Simulation summary

formula	symmetry	system	functional	remark	result
NiGe2	Pnnm	-	PBEsol	-	volume 15.1 Å³/atom
AlScCu2Se4	I-42m	+1.5% (001) biaxial strain	HSE06	-	computed electronic band gap 2.28 eV
Li2KI3	P-4m2	at 4 GPa	HSE06	-	computed minimum direct energy gap 5.271 eV
Al2RuRh	Fm-3m	at the lattice parameters of RhCoAl2	BEEF-vdW	-	lowest q = 0 optical phonon frequency ν_opt (minus sign if imaginary) 239.2 1/cm
NiVTi2	P4/mmm	-	HSE06	-	lowest q = 0 optical phonon frequency ν_opt (minus sign if imaginary) 161.8 1/cm
ordered Mg0.6Zn0.4O	I4/mmm	-	HSE12	-	computed electronic band gap 4.54 eV
Br3F	Cmc21	-	r2SCAN+D3(BJ)	without LO-TO splitting	highest phonon wavenumber at q = 0 (without LO–TO splitting) 451 1/cm
Nb3Ru	Fm-3m	at 5 GPa	PBEsol	without LO-TO splitting	highest phonon wavenumber at q = 0 (without LO–TO splitting) 241 1/cm